We ran DD-r²SCAN on the N-Al pair (N_O–Al_La) in hexagonal La2O3 (in its lowest form at each charge) (remark: not checked against measurements) and found that its relaxation volume of the defect with charge -1, electron chemical potential at the VBM is -2.3 Å3, its relaxation volume for q = -1, EF at the CBM is -2.8 Å3, its gradient of formation energy against tensile biaxial strain, (001) plane, charge -1, p-type limit (EF at VBM) is 163 meV/%, its rate of change of the formation energy with uniaxial-stress tensile strain along [100], q = -1, Fermi energy at the valence band edge, lowest value over orientations is 30 meV/% and its max ∂E_form/∂ε for [100] uniaxial stress, tension positive, maximum taken over orientations, charge state q = -1, εF = VBM is 32 meV/%.

When one P atom captured by the Ti monovacancy in N1 Ti2 [P4_2/mnm, no. 136] (P next to 5 Ti and 1 N, host N displaced off the lattice sites) is calculated with r2SCAN meta-GGA (remark: rough, from a coarse k-mesh), the Ω_rel is 7.8 Å3.

We ran HSE06 hybrid DFT on the Cu-C pair (Cu_i–C_O) in sapphire (Al2O3) (in its lowest form at each charge) (remark: not checked against measurements) and found that its relaxation volume ΔV_rel of the 0 charge state is 15.8 Å3.

We ran HSE06 hybrid DFT on Mg on Ga's site next to Zn on Ga's site in wurtzite GaN [P63mc] (in its lowest form at each charge) (remark: not checked against measurements) and found that its relaxation volume of the defect with charge -1, electron chemical potential at the VBM is 5.2 Å3, its relaxation volume for q = -1, EF at the CBM is -0.9 Å3, its gradient of formation energy against tensile biaxial strain, (001) plane, charge -1, p-type limit (EF at VBM) is -51 meV/%, its rate of change of the formation energy with uniaxial-stress tensile strain along [100], q = -1, Fermi energy at the valence band edge, lowest value over orientations is -41 meV/% and its max ∂E_form/∂ε for [100] uniaxial stress, tension positive, maximum taken over orientations, charge state q = -1, εF = VBM is 24 meV/%.

We ran r2SCAN meta-GGA on Ru on Ta's site in rock-salt TaC [Fm-3m] (remark: not checked against measurements) and found that its Ω_rel is -1.5 Å3, its biaxial strain coefficient of the formation energy, (001) plane, tensile strain positive is 51 meV/% and its dE_f/dε (uniaxial stress ∥ [100], tensile ε > 0) is 22 meV/%.

We ran HSE06 hybrid DFT on I on Te's site in zinc-blende CdTe [F-43m] (in its lowest form at each charge) (remark: not checked against measurements) and found that its relaxation volume of the defect with charge +1, electron chemical potential at the VBM is 14.9 Å3, its relaxation volume for q = +1, EF at the CBM is 28.6 Å3, its gradient of formation energy against tensile biaxial strain, (001) plane, charge +1, p-type limit (EF at VBM) is -26 meV/% and its dE_f/dε (uniaxial stress ∥ [110], tensile ε > 0, q = +1, EF = E_VBM) is -13 meV/%.

We ran r2SCAN meta-GGA on the Cu-In pair (Cu_i–In_Hf) in m-HfO2 (in its lowest form at each charge) (remark: not checked against measurements) and found that its relaxation volume of the defect with charge +2, electron chemical potential at the VBM is 9.4 Å3, its relaxation volume for q = +2, EF at the CBM is 11.1 Å3, its gradient of formation energy against tensile biaxial strain, (001) plane, charge +2, p-type limit (EF at VBM) is -166 meV/% and its dE_f/dε (uniaxial stress ∥ [100], tensile ε > 0, q = +2, EF = E_VBM) is -67 meV/%.

When the Zn-Li pair (Zn_Al–Li_Al) in wurtzite AlN (in its lowest form at each charge) is calculated with r2SCAN meta-GGA (remark: the spin is unsure; not checked against measurements), the relaxation volume ΔV_rel of the 0 charge state is 7.3 Å3, the slope of the defect formation energy versus biaxial strain in the (001) plane (tensile positive) for charge state 0 is -189 meV/%, the minimum ∂E_form/∂ε over orientations, uniaxial tension along [100] with lateral relaxation, charge state 0 is -69 meV/% and the strain sensitivity of the defect formation energy under [100] uniaxial tensile stress, signed maximum over orientations (q = 0) is -64 meV/%.

When interstitial Au in anatase TiO2 [I41/amd] (in the lowest form on its migration path) is calculated with r2SCAN meta-GGA (remark: not checked against measurements), the relaxation volume of the defect with charge +3, electron chemical potential at the VBM is 15.1 Å3 and the relaxation volume for q = +3, EF at the CBM is 13.5 Å3.

When the Ti-Al pair (Ti_Hf–Al_Hf) in Hf1 O4 Zr1 [Pc, no. 7] (an ordered alloy, in its lowest form at each charge) is calculated with DD-r²SCAN (remark: not checked against measurements), the relaxation volume of the defect with charge -2, electron chemical potential at the VBM is -0.4 Å3 and the relaxation volume for q = -2, EF at the CBM is -4.7 Å3.

We ran r2SCAN meta-GGA on the S-As pair (S_O–As_Si) in low quartz (SiO2) (in its lowest form at each charge) (remark: not checked against measurements) and found that its relaxation volume of the defect with charge +1, electron chemical potential at the VBM is 15.8 Å3, its relaxation volume for q = +1, EF at the CBM is 30.7 Å3, its gradient of formation energy against tensile biaxial strain, (001) plane, charge +1, p-type limit (EF at VBM) is -59 meV/%, its rate of change of the formation energy with uniaxial-stress tensile strain along [100], q = +1, Fermi energy at the valence band edge, lowest value over orientations is -53 meV/% and its max ∂E_form/∂ε for [100] uniaxial stress, tension positive, maximum taken over orientations, charge state q = +1, εF = VBM is -1 meV/%.

We ran DD-r²SCAN on the Al-Al pair (Al_Ge–Al_Ge) in tetragonal GeO2 (in its lowest form at each charge) (remark: not checked against measurements) and found that its relaxation volume of the defect with charge -1, electron chemical potential at the VBM is 0.4 Å3 and its relaxation volume for q = -1, EF at the CBM is -7.9 Å3.

When the vacancy-S pair (V_In–S_P) in ZB InP (in its lowest form at each charge) is calculated with DD-r²SCAN (remark: the spin is unsure), the relaxation volume ΔV_rel of the 0 charge state is -7.6 Å3, the lower bound over defect orientations of the formation energy change per unit tensile biaxial strain in the (001) plane, defect charge 0 is 16 meV/%, the biaxial strain coefficient of the defect formation energy ((001) plane, tensile positive), highest value over all orientations, charge state 0 is 38 meV/%, the minimum ∂E_form/∂ε over orientations, uniaxial tension along [110] with lateral relaxation, charge state 0 is -12 meV/% and the strain sensitivity of the defect formation energy under [110] uniaxial tensile stress, signed maximum over orientations (q = 0) is 34 meV/%.

We ran r2SCAN meta-GGA on off-center O on Si's site in NiSi [Pnma] and found that its relaxation volume in a 192-site supercell is 2.0 Å3, its distance from the point-defect atom to the closest silicon atom is 1.73 Å, its off-centre displacement of the O defect atom from its site is 1.44 Å and its Bader charge of the O defect atom is -1.40 e.

When an Au-for-Ga substitution (Au_Ga) in cubic GaAs (in its lowest form at each charge) is calculated with r2SCAN meta-GGA (remark: the spin is unsure), the relaxation volume ΔV_rel of the 0 charge state is 4.0 Å3, the lower bound over defect orientations of the formation energy change per unit tensile biaxial strain in the (001) plane, defect charge 0 is -54 meV/%, the biaxial strain coefficient of the defect formation energy ((001) plane, tensile positive), highest value over all orientations, charge state 0 is -4 meV/%, the minimum ∂E_form/∂ε over orientations, uniaxial tension along [110] with lateral relaxation, charge state 0 is -64 meV/% and the strain sensitivity of the defect formation energy under [110] uniaxial tensile stress, signed maximum over orientations (q = 0) is 11 meV/%.

We ran HSE06 hybrid DFT on the Cl-S pair (Cl_i–S_Si) in diamond cubic Si [Fd-3m, no. 227] (in its lowest form at each charge) and found that its relaxation volume of the defect with charge +1, electron chemical potential at the VBM is 17.4 Å3, its relaxation volume for q = +1, EF at the CBM is 14.5 Å3, its minimum dE_f/dε over defect orientations for biaxial tensile strain in the (001) plane, q = +1, EF at the VBM is -146 meV/%, its biaxial strain coefficient of the defect formation energy ((001) plane, tensile positive), highest value over all orientations, charge state +1, Fermi energy at the valence-band edge is -127 meV/%, its rate of change of the formation energy with uniaxial-stress tensile strain along [110], q = +1, Fermi energy at the valence band edge, lowest value over orientations is -185 meV/% and its max ∂E_form/∂ε for [110] uniaxial stress, tension positive, maximum taken over orientations, charge state q = +1, εF = VBM is 49 meV/%.

When the Ge-Ga pair (Ge_Zr–Ga_Zr) in m-ZrO2 (in its lowest form at each charge) is calculated with DD-r²SCAN (remark: not checked against measurements), the relaxation volume of the defect with charge -3, electron chemical potential at the VBM is 11.3 Å3, the relaxation volume for q = -3, EF at the CBM is 10.4 Å3, the gradient of formation energy against tensile biaxial strain, (001) plane, charge -3, p-type limit (EF at VBM) is -85 meV/% and the dE_f/dε (uniaxial stress ∥ [100], tensile ε > 0, q = -3, EF = E_VBM) is -162 meV/%.

We ran r2SCAN meta-GGA on N on O's site next to N on O's site in Si2N2O [Cmc21] (in its lowest form at each charge) (remark: not checked against measurements) and found that its relaxation volume of the defect with charge +2, electron chemical potential at the VBM is 8.7 Å3, its relaxation volume for q = +2, EF at the CBM is 30.0 Å3, its gradient of formation energy against tensile biaxial strain, (001) plane, charge +2, p-type limit (EF at VBM) is -129 meV/% and its dE_f/dε (uniaxial stress ∥ [100], tensile ε > 0, q = +2, EF = E_VBM) is 37 meV/%.

When the vacancy-Y pair (V_B–Y_B) in c-BN (in the lowest form on its migration path) is calculated with DFT (PBEsol) (remark: not checked against measurements), the relaxation volume of the defect with charge -3, electron chemical potential at the VBM is 19.6 Å3 and the relaxation volume for q = -3, EF at the CBM is 18.3 Å3.

When an added Si atom in NiSi2 [Fm-3m] (having taken the site of one Ni, which it pushed off) is calculated with r2SCAN meta-GGA (remark: the real crystal may never be dilute in its defects; another form may be the real one), the relaxation volume in a 192-site supercell is 26.5 Å3, the distance from the point-defect atom to the closest nickel atom is 2.10 Å and the Bader charge of the Si defect atom is 0.77 e.

When the Zn-Sn pair (Zn_Ga–Sn_Ga) in β-Ga2O3 (in its lowest form at each charge) is calculated with DD-r²SCAN (remark: not checked against measurements), the relaxation volume ΔV_rel of the 0 charge state is 9.6 Å3, the slope of the defect formation energy versus biaxial strain in the (001) plane (tensile positive) for charge state 0 is -166 meV/% and the dE_f/dε (uniaxial stress ∥ [100], tensile ε > 0, q = 0) is -35 meV/%.

When Zn on In's site next to Zn on In's site in bixbyite In2O3 [Ia-3] (in its lowest form at each charge) is calculated with HSE06 hybrid DFT (remark: not checked against measurements), the relaxation volume ΔV_rel of the 0 charge state is -5.8 Å3, the lower bound over defect orientations of the formation energy change per unit tensile biaxial strain in the (001) plane, defect charge 0 is 15 meV/%, the biaxial strain coefficient of the defect formation energy ((001) plane, tensile positive), highest value over all orientations, charge state 0 is 158 meV/%, the minimum ∂E_form/∂ε over orientations, uniaxial tension along [110] with lateral relaxation, charge state 0 is -14 meV/% and the strain sensitivity of the defect formation energy under [110] uniaxial tensile stress, signed maximum over orientations (q = 0) is 90 meV/%.

We ran DD-r²SCAN on the vacancy-Si pair (V_In–Si_In) in CuAu-type InGaAs2 (an ordered alloy, in its lowest form at each charge) (remark: not checked against measurements) and found that its relaxation volume of the defect with charge -1, electron chemical potential at the VBM is -41.2 Å3, its relaxation volume for q = -1, EF at the CBM is -57.1 Å3, its gradient of formation energy against tensile biaxial strain, (001) plane, charge -1, p-type limit (EF at VBM) is 242 meV/%, its min ∂E_form/∂ε for uniaxial stress along tetragonal [100], tension positive, minimum taken over orientations, charge state q = -1, εF = VBM is 70 meV/% and its upper limit over orientations of the formation energy vs. tensile strain slope, [100] uniaxial stress in the tetragonal setting, charge -1, Fermi energy at the valence band edge is 167 meV/%.

When the Zn-Zn pair (Zn_Cu–Zn_Cu) in cuprite Cu2O (in its lowest form at each charge) is calculated with HSE06 hybrid DFT (remark: the pair may not be bound; not checked against measurements), the relaxation volume of the defect with charge +2, electron chemical potential at the VBM is 4.4 Å3, the relaxation volume for q = +2, EF at the CBM is 12.1 Å3, the minimum dE_f/dε over defect orientations for biaxial tensile strain in the (001) plane, q = +2, EF at the VBM is -18 meV/%, the biaxial strain coefficient of the defect formation energy ((001) plane, tensile positive), highest value over all orientations, charge state +2, Fermi energy at the valence-band edge is -5 meV/%, the rate of change of the formation energy with uniaxial-stress tensile strain along [110], q = +2, Fermi energy at the valence band edge, lowest value over orientations is -13 meV/% and the max ∂E_form/∂ε for [110] uniaxial stress, tension positive, maximum taken over orientations, charge state q = +2, εF = VBM is 0 meV/%.